Computed values

The reaction Si-H* + MoO2Cl2 → Si-MoO2Cl* + HCl (ligand exchange on a hydrogen-ended surface) on H-passivated Si(111), one H per top Si (in-plane supercell area 1.15 nm²) was studied in transition-state theory on HSE06-D3(BJ)//r2SCAN+rVV10 with a ωB97M-V cluster correction (remark: not checked against measurements), where its log10 of the number of barrier crossings per second per free site from the gas at 1 Torr, 100 °C equals -14.5, its log10 of the number of barrier crossings per second per free site from the gas at 1 Torr, 200 °C equals -11.2, its log10 of the number of barrier crossings per second per free site from the gas at 1 Torr, 300 °C equals -9.0, its log10 of the number of barrier crossings per second per free site from the gas at 1 Torr, 400 °C equals -7.4, its log10 k (s⁻¹) for barrier crossing from the adsorbed state, 100 °C equals -8.1 and its log10 k (s⁻¹) for barrier crossing from the adsorbed state, 200 °C equals -3.8. The ligand transfer O* + NbCl5 → O-NbCl4* + Cl*, which hands Cl to a top Si atom (originally bonded to 4 O) on amorphous SiO2 with 1.4 free OH per nm² (1.45 nm² slab cell) was studied in transition-state theory on rev-vdW-DF2//r2SCAN+rVV10 (remark: not checked against measurements; a higher saddle may lie on the way; a lower path may exist; one patch of a glass that a learned potential made; the site is in a strained three-membered ring; the surface is metastable, as it has a lower form), where its common logarithm of the reaction frequency per free site in s⁻¹ at 150 °C, gas supplied at 1 Torr equals -1.8, its common logarithm of the reaction frequency per free site in s⁻¹ at 250 °C, gas supplied at 1 Torr equals -1.4, its common logarithm of the reaction frequency per free site in s⁻¹ at 350 °C, gas supplied at 1 Torr equals -1.2, its log10 k (k in s⁻¹) at 150 °C, starting from the adsorbed state equals 2.0, its log10 k (k in s⁻¹) at 250 °C, starting from the adsorbed state equals 4.0 and its log10 k (k in s⁻¹) at 350 °C, starting from the adsorbed state equals 5.4. Within transition-state theory on RPBE//r2SCAN+rVV10, the reaction NH3(g) → NH2* + H* (dissociative adsorption) at the two atoms of one dimer (bare Ge and bare Ge) on otherwise H-covered Si(001) with a (2×1) reconstruction (in-plane supercell area 2.36 nm²) (remark: r2SCAN+rVV10 missed its lab check on barriers) is found to have a log10 of the number of barrier crossings per second per free site from the gas at 1 Torr, 400 °C of -1.8, a log10 of the number of barrier crossings per second per free site from the gas at 1 Torr, 600 °C of -0.8, a log10 of the number of barrier crossings per second per free site from the gas at 1 Torr, 800 °C of -0.2, a log10 of the number of barrier crossings per second per free site from the gas at 1 Torr, 1000 °C of 0.3, a log10 k (s⁻¹) for barrier crossing from the adsorbed state, 400 °C of 3.7 and a log10 k (s⁻¹) for barrier crossing from the adsorbed state, 600 °C of 5.7.